r²SCAN+rVV10 predicts that the reaction [C2H3O2]* + HfCpCl3 → Cl* + [C2H3O2]Hf(C5H5)Cl2 (HfCpCl3 = trichloro(cyclopentadienyl)hafnium) at a full inhibitor layer of acetic acid (bound by AcOH + NH2* → C2H3O2* + NH3; 4.3 per nm²), less one molecule per cell, on amorphous Si3N4 film surface with NH2 and NH site densities of 4.3 and 4.3 nm⁻², respectively (1.16 nm² cell) (remark: one patch of a glass that a learned potential made; the slab has a lower form) has a q_Bader of the reacting Si atom at the transition state of 3.07 e, a q_Bader of the reacting O atom at the transition state of -1.32 e, a q_Bader of the reacting Hf atom at the transition state of 2.43 e and a q_Bader of the reacting Cl atom at the transition state of -0.70 e.

r²SCAN+rVV10 predicts that the reaction O-[C3H9Si]* + MoO2Cl2 → O-MoOCl2(O[C3H9Si])* at a full inhibitor layer of (dimethylamino)trimethylsilane (bound by SiMe3(NMe2) + H* → SiC3H9* + C2H7N; 0.7 per nm²) on methyl-terminated amorphous SiO2 with residual OH (2.8 Si-CH3 and 1.4 OH per nm²), a model of SiOCH (1.45 nm² cell) (remark: one patch of a glass that a learned potential made; the slab may have a lower form) has a q_Bader of the reacting Si atom at the transition state of 3.01 e and a q_Bader of the reacting Mo atom at the transition state of 2.53 e.